DFT results

ordered AlAs0.4Sb0.6 in R-3m, (11-20) in-plane biaxial strain of -3%; LAK (remark: doubtful); ΔE vs. the undeformed cell: 14.05 meV/atom
SrLa2SnO6 in R-3; SevenNet-l3i5 (machine-learned potential); lowest ω_opt(Γ) (< 0 if imaginary): 109.2 1/cm
Sn5GeC4 in Imm2; DFT-LDA; mean atomic volume: 17.1 Å³/atom
GaCuLaMg in F-43m; PET-MAD-S 1.6 (machine-learned potential); bulk elastic modulus: 57 GPa
In2Mg6La in P4/mmm; HSE; calculated VBM–CBM gap: 0.00 eV
Ga2In2ScN5 in R3m; mBEEF; conduction-band effective mass: 0.17 m_0
Ta2VNb in Fm-3m, lattice parameters set to NbVMo2 values; r²SCAN; mean density of states in a window of roughly ±0.2 eV centred on E_F: 1.349 states/eV per atom; average Fermi velocity: 5.119 10⁵ m/s; unscreened plasma energy averaged over polarisation directions: 8.584 eV; mean ρ_0 × λ over crystal directions: 3.986 10⁻¹⁶ Ω m²
Bi6Mg4O13 in Amm2; r²SCAN; enthalpy of formation: -1.75 eV/atom
BeCs4Sb2 in R-3m; HSE; mean atomic volume: 51.0 Å³/atom
TiMoS2Te2 in P-6m2; r²SCAN+rVV10; mean atomic volume: 22.2 Å³/atom
Al3P2As in P-4m2, at a pressure of 4 GPa; HSE; calculated minimum vertical band gap: 2.042 eV
Al4InPAs4 in Imm2; GGA-PBEsol; mean atomic volume: 23.3 Å³/atom
Os2SrO6 in P-31m; HSE; calculated minimum vertical band gap: 0.373 eV
Mg2NiGa3 in Pmm2; PET-OMat-S (machine-learned potential) (remark: without LO-TO splitting); highest optical phonon frequency at Γ: 256 1/cm
NaLiSe in F-43m; GGA-PBEsol (remark: without LO-TO splitting); highest optical phonon frequency at Γ: 258 1/cm
alpha-Sn, (110)-plane biaxial strain: +1%, cell clamped out of plane; GFN1-xTB (tight binding); ΔE vs. the undeformed cell: 2.898 meV/atom; ⟨σ_∥⟩ (tension positive): 1.293 GPa